First-principles data

Formula	Space group	Case	Theory	Change in net spin moment caused by a single vacancy [μB]
tetragonal AgCuAl2Te4	I-4	neutral Cu vacancy	r²SCAN+rVV10	0.00
monoclinic Ba2Nb2O7	C2/m	neutral O vacancy	r2SCAN	0.00
monoclinic Sc4PtTe	P2_1/m	neutral Pt vacancy	r2SCAN	0.26
rhombohedral SrHf3N4	R-3m	neutral N vacancy	r2SCAN	0.00
tetragonal Pd8In2S	P4/mmm	neutral S vacancy	r2SCAN	0.00
K2Cu2ZrTe4	Fmm2	neutral Te vacancy	r²SCAN+rVV10	0.00
trigonal Y2MgS3	P-3m1	neutral S vacancy	r2SCAN	0.00
orthorhombic MgFeCrO4	Imma	neutral O vacancy	r²SCAN+U	-2
cubic LaPd3O4	Pm-3n	neutral O vacancy	r2SCAN	0.00
BiGe4Te5	Immm	neutral Bi vacancy	r²SCAN+rVV10	0.00
Co6AlSi	P4/mmm	neutral Co vacancy	r2SCAN	-1.61
cubic Ca6MoO8	Fm-3m	neutral O vacancy	r2SCAN	2